Calculated properties

Within PET-OMat-S (machine-learned potential), Zr4SiN5 (space group R-3m, No. 166) is found to have a lowest zone-center optical phonon frequency (negative if imaginary) of 95.49 cm^-1.
RuFe2ZnC (space group P4/mmm, No. 123) was studied in GGA-PBEsol, where its lowest zone-center optical phonon frequency (negative if imaginary) equals 116.2 cm^-1.